Calculated properties

[PBEsol] W2 Zr3 in I4/mmm (remark: without LO-TO splitting): ω_max(Γ) = 211 cm^-1
[r²SCAN] Ta5Ag3 in C2/m, -0.8% biaxial strain in the (010) plane: volume per atom = 17.6 Å³ per atom
[HSE06] NaZnP in P-6m2: volume per atom = 21.1 Å³ per atom
[LDA] Pt3 Se5 Te1 in R3: volume per atom = 20.4 Å³ per atom
[HSE06] nickelous oxide (NiO) in R-3m, +0.75% axial strain in the [1-100] direction (remark: doubtful): hole effective mass (harmonic mean over directions) = 0.895 mₑ [measured: unstrained NiO (rocksalt, Fm-3m): hole mass 6 m_e]
[r²SCAN] Cr1 Mo1 N4 V2 in P-3m1, under biaxial strain of +1% in the (0001) plane: density of states within about 0.2 eV of the Fermi energy = 0.365 states/eV per atom, strain-induced change in total energy = 3.898 meV/atom, average in-plane stress (tensile positive) = 7.264 GPa
[PBEsol] Fe8Pt6CoPd in P-1: theoretical band-gap energy = 0.00 eV
[PBEsol] Fe1 O6 Sb2 in P-31m, P-31m atomic arrangement with 33% mixed pairs (remark: doubtful): volume per atom = 12.1 Å³ per atom
[PBEsol] Ce2 Cu1 Li1 O2 S2 in P21/m: ΔHf = -2.20 eV atom⁻¹
[PBEsol] double perovskite strontium aluminum tantalate in Fm-3m, under biaxial strain of +0.5% in the (110) plane: median photon energy of the optical transitions = 8.637 eV, strain-induced change in total energy = 0.604 meV/atom, average in-plane stress (tensile positive) = 1.864 GPa
[PBEsol+SOC] Cr1 Ir1 Ti1 Zn1 in F-43m: net magnetic moment μ = 0.73 μB/atom
[MS2] Ca1 F6 Te1 in C2/m: theoretical band-gap energy = 4.52 eV